Computed values

an O vacancy near the interface of amorphous ZrO2 on amorphous Al2O3 (1.9 Å into the amorphous Al2O3 from interface 1, at a site bonded to 3 Al) was studied in DFT-HSE06 (remark: one site in one model; the glass itself may hold the carrier; includes a wider rearrangement of the stack; not converged with the cell's size; a lower structure may be missing; this method missed its lab check), where its transition level above valence band of amorphous ZrO2 (+2/0) equals 4.50 eV, its transition level below conduction band of amorphous ZrO2 (+2/0) equals 0.57 eV, its transition level above valence band of amorphous Al2O3 (+2/0) equals 4.48 eV and its transition level below conduction band of amorphous Al2O3 (+2/0) equals 0.96 eV.